Calculated properties

When Y3In3Se2S4 in P1, triclinic is calculated with r2SCAN, the mean long-wavelength refractive index is 2.698. When Rb2Bi2O5 in P1 is calculated with PBEsol, the mean long-wavelength refractive index is 1.988.